First-principles data

DFT (PBEsol) gives Cl substituting for C in La₆In₂CO (space group Fm3̄m, no. 225) (sublattice concentration 1/4) an electronic DOS in a window of about ±0.4 eV centered on the Fermi energy of 0.610 states/eV per atom.
HSE06 hybrid DFT predicts that the (110) facet of intermetallic HfPdNi (space group I4mm, no. 107) (9.3-Å-thick slab) has a WF of 4.1 eV.
BEEF-vdW predicts that the (010) facet of intermetallic MgAu₃Zn₄ (space group C2/m, no. 12) (7.3-Å-thick slab) has a calculated bandgap of 0.0 eV.
DFT-LDA gives the (010) facet of barite-type KBF₄ (8.2-Å-thick slab) a calculated bandgap of 7.1 eV.
DFT-LDA predicts that Sb substituting for Te (next to 1 Cd and 3 Zn) in Cd₃HgZn₂Te₆ (cadmium mercury zinc telluride) (space group Pm, no. 6) (sublattice concentration 1/12) (remark: doubtful: it includes the strain energy of another functional's geometry) has an energy of substitution of 1.3 eV.
PBEsol+DMFT predicts that the (101̄0) facet of Fe₆SiGe₂ (space group P6̄2m, no. 189) (5.6-Å-thick slab) has a largest lasting magnetic moment of any d shell in the paramagnetic regime of 2.201 μB and a maximum short-time (τ = 0) d-shell moment of 2.527 μB.
HSEsol gives a neutral Nb vacancy (site 2 of 2) in intermetallic Ti₄Nb₃Pd (space group Pmmm, no. 47) (supercell of 32 atoms) an electronic DOS in a window of about ±0.4 eV centered on the Fermi energy of 0.986 states/eV per atom.
optPBE-vdW predicts that Pb₅CdSe₆ (lead cadmium selenide) (space group C2/m, no. 12) has a calculated direct band gap of 0.866 eV.